Calculated properties

| Compound | Symmetry | Case | Theory | Remark | Result | experimental value |
|---|---|---|---|---|---|---|
| KMgSbBr4Cl2 | C2 | - | OFR2 | doubtful | CBM effective mass 0.99 mₑ | - |
| Fe6CoGe | R-3m | substitutional Al impurity at the Fe site (Al_Fe) (next to 3 Co, 10 Fe and 1 Ge), 1 in 24 | WC | - | DOS within ~0.4 eV of EF 0.791 states/eV per atom; spin polarization P close to the Fermi level -23.61 %; total magnetic moment per cell 58.17 μ_B; largest atomic spin magnetic moment 2.434 μ_B | - |
| BaUTe4 | C2/m | (100) surface, 18.4 Å film | GGA-PBEsol | - | work function 3.9 eV | - |
| WAs2 | C2/m | Ga substituting for W, 1 in 12 | LDA | - | DOS within ~0.4 eV of EF 0.428 states/eV per atom | - |
| InGaS2 | I4/mcm | substitutional Si impurity at the Ga site (Si_Ga), 1 in 8 | r²SCAN | - | lattice constant a 7.994 Å; unit-cell parameter c 5.930 Å; mean distance between the dopant and its 4 nearest neighbours 2.144 Å; relative variation of the volume per atom 3.031 % | - |
| Ti2In2N | R-3m | - | GGA-PBEsol | - | computed energy band gap 0.0 eV | - |
| WPt6Ni | P4/mmm | - | HSE06 | - | DOS within ~0.4 eV of EF 0.455 states/eV per atom; spin polarization P close to the Fermi level -13.68 %; largest atomic spin magnetic moment 1.032 μ_B | - |
| YGa3(1 1 1) surface | Pm-3m | 14.6 Å film | r²SCAN+rVV10 | - | DOS within ~0.2 eV of EF 0.331 states/eV per atom | - |
| LaTaO4(0 0 1) surface | I41/a | 11.5 Å film | N12-SX | - | computed energy band gap 6.0 eV | - |
| Zr4Zn2InGa | Cmmm | - | SOGGA | - | computed energy band gap 0.0 eV | - |
| AgGaO2 | I-42d | - | revTPSS | doubtful: it includes the strain energy of another functional's geometry | formation energy -1.1 eV per atom | - |
| Ge6SiC | R3m | neutral vacancy on the Si sublattice (V_Si), 32-atom cell | r²SCAN | - | DOS within ~0.4 eV of EF 0.122 states/eV per atom | - |
| LiAlO2(1 1 0) surface | I41/amd | 8.2 Å film | LDA | - | EA 2.3 eV | - |
| LaNbSi3 | P63/mmc | (11-20) surface, 9.3 Å film | r²SCAN | - | mean distance to the closest neighbouring atom 2.547 Å; extent of the slab's atomic coordinates along the surface normal 8.593 Å; minimum distance between any two atoms 2.344 Å | - |
| ZrTiPdIn(1 1 0) surface | P4mm | 6.4 Å film | GGA-PBEsol | - | work function 4.1 eV | - |
| In2Ga3Sb5 | F222 | substitutional Hg impurity at the Ga site (Hg_Ga) (site 2 of 2), 1 in 9 | r²SCAN+D3(BJ) | - | substitution energy E_sub 1.0 eV | - |
| Zr3NbC4 | Cmmm | neutral vacancy on the Zr sublattice (V_Zr) (site 1 of 2), 32-atom cell, from the pure elements | r²SCAN+SOC | - | E_form 7.6 eV | - |
| SiSn | P1 | substitutional As impurity at the Sn site (As_Sn) (next to 2 Si and 2 Sn), 1 in 16 | optB88-vdW | doubtful: it includes the strain energy of another functional's geometry | substitution energy E_sub 0.0 eV | - |
| MoW2O8 | Amm2 | substitutional Nb impurity at the W site (Nb_W) (7-fold site), 1 in 6 | PET-MAD-S 1.6 (machine-learned potential) | - | substitution energy E_sub -2.3 eV | - |
| InAs | - | - | r²SCAN | - | lattice constant a 6.109 Å | a = 6.058 Å (cubic) |
| Pt3In2 | P63/mmc | Cd substituting for In (site 2 of 3), 1 in 16 | r²SCAN+SOC | doubtful: it includes the strain energy of another functional's geometry | substitution energy E_sub 0.8 eV | - |
| Rh2ZnGe(1 1 0) surface | Fm-3m | 8.4 Å film | HSE06 | doubtful: it includes the strain energy of another functional's geometry | surface energy per unit area 1.3 J m-2 | - |
| trirutile NiTa2O6 | - | substitutional Ga impurity at the Ni site (Ga_Ni), 1 in 4 | r²SCAN | - | total magnetic moment per cell 5.002 μ_B; largest atomic spin magnetic moment 1.533 μ_B | - |
| MgI2 | P3m1 | freestanding sheet, 1 layer | r²SCAN+D3(BJ) | - | energy of cleavage 0.2 J m-2 | - |
| ZrSnS2Te2 | Pm | sheet, 3 layers | r²SCAN+D3(BJ) | doubtful | work function 5.6 eV | - |
| Lu2Ir2O7 | Fd-3m | neutral Lu antisite on the Ir site (Lu_Ir), 44-atom cell, from the pure elements | LDA | doubtful: it includes the strain energy of another functional's geometry | E_form -6.5 eV | - |
| HfTiAg2 | P4mm | (110) surface, 9.4 Å film | r²SCAN | - | surface energy per unit area 1.7 J m-2 | - |
| In3AlN4 | P3m1 | substitutional Zn impurity at the In site (Zn_In) (site 1 of 6), 1 in 18 | HSE06 | doubtful: it includes the strain energy of another functional's geometry | substitution energy E_sub 1.6 eV | - |
| TiPtTe4 | P-3m1 | substitutional Al impurity at the Pt site (Al_Pt), 1 in 4 | r²SCAN | doubtful: it includes the strain energy of another functional's geometry | substitution energy E_sub 0.2 eV | - |
| D022 TiAl3 | I4/mmm | W substituting for Ti, 1 in 9 | GGA-PBEsol | - | substitution energy E_sub 0.8 eV | - |
| FeSn4 | P4/mcc | - | GGA-PBEsol | - | G_VRH 31.02 GPa; Young's modulus (Voigt–Reuss–Hill average) 80.79 GPa; elastic constant C11 109.6 GPa; elastic constant C12 37.15 GPa; elastic constant C13 51.83 GPa; elastic constant C33 113.8 GPa | - |
| La2Pt2In | P4/mbm | - | SCAN | - | DOS within ~0.4 eV of EF 0.602 states/eV per atom | - |